DFT results

S substituting for O (site 2 of 4) in FeNbO4 [C2/m] (1 in 24) was studied in HLE16 (remark: not the ground state), where its total magnetic moment per cell equals 29.99 μB and its largest atomic spin magnetic moment equals 4.025 μB.

Sc_Zr in monoclinic zirconium molybdate (ZrMo2O8) [C2/c, No. 15] (1/4 substitution) was studied in PBEsol, where its total magnetic moment per cell equals 0.988 μB and its largest atomic spin magnetic moment equals 0.095 μB.

Within r²SCAN, a neutral Br vacancy (next to 3 Fr and 3 Rb) in FrRb2Br3 [P-3m1] (24-atom cell) is found to have a total magnetic moment per cell of 1 μB and a largest atomic spin magnetic moment of 0.029 μB.

V_As^0 in orthorhombic Ga3InP3As [Amm2, No. 38] (supercell of 32 atoms) was studied in r²SCAN+D4, where its total magnetic moment per cell equals 0.984 μB and its largest atomic spin magnetic moment equals 0.100 μB.

Within PBEsol, Fe_V in monoclinic vanadyl difluoride (VOF2) [Cc, No. 9] (1/8 substitution) (remark: doubtful: the moment doesn't fit the electron count, so bands are partly filled on this k-mesh) is found to have a total magnetic moment per cell of 10.59 μB and a largest atomic spin magnetic moment of 3.605 μB.

Within LDA, Mo_Ge in stannite copper cadmium germanium selenide (1/5 substitution) is found to have a total magnetic moment per cell of 1.926 μB and a largest atomic spin magnetic moment of 1.378 μB.

Sb substituting for S (site 5 of 5) in Sr2B2S5 [P1] (1 in 20) was studied in r²SCAN, where its total magnetic moment per cell equals 1 μB and its largest atomic spin magnetic moment equals 0.195 μB.

Within r²SCAN+rVV10, V_Fr^0 in hexagonal CoFrF3 [P6_3/mmc, No. 194] (supercell of 30 atoms) is found to have a total magnetic moment per cell of 19 μB and a largest atomic spin magnetic moment of 2.781 μB.

Within HSE06, W_Ta in cubic TaCoBa2O6 [Fm-3m, No. 225] (1/4 substitution) is found to have a total magnetic moment per cell of 11 μB and a largest atomic spin magnetic moment of 3.182 μB.

Within vdW-DF, a neutral Mg-on-Cl antisite (next to 2 Mg and 1 Mn) in a sheet of Mg2MnCl6 (27-atom cell) is found to have a total magnetic moment per cell of 14 μB and a largest atomic spin magnetic moment of 4.586 μB.

Within HSE06, P_O (next to 1 Sn) in tetragonal SnMnSr4O8 [P4/mmm, No. 123] (1/16 substitution) (remark: not the ground state; doubtful: the run may have ended in a false, metastable or unconverged electronic or spin state) is found to have a total magnetic moment per cell of 5.889 μB and a largest atomic spin magnetic moment of 2.859 μB.

S substituting for Se in NaGdSe2 [R-3m] (25% S) was studied in TASK, where its total magnetic moment per cell equals 14 μB and its largest atomic spin magnetic moment equals 6.772 μB.

Within BEEF-vdW, In_Si in γ-yttrium pyrosilicate (1/8 substitution) is found to have a total magnetic moment per cell of 0.999 μB and a largest atomic spin magnetic moment of 0.185 μB.

Within vdW-DF2, N_O (site 4 of 7) in orthorhombic Zn3Mg4O7 [Imm2, No. 44] (7.14% N-doped) is found to have a total magnetic moment per cell of 0.999 μB and a largest atomic spin magnetic moment of 0.322 μB.

Within r²SCAN, Se_Cl in monoclinic WGdO4Cl [C2/m, No. 12] (1/4 substitution) is found to have a total magnetic moment per cell of 29 μB and a largest atomic spin magnetic moment of 6.766 μB.

Sc_Ba in cubic barium indium tantalate (Ba2InTaO6) [Fm-3m, No. 225] (1/8 substitution) was studied in r²SCAN, where its total magnetic moment per cell equals 1 μB and its largest atomic spin magnetic moment equals 0.475 μB.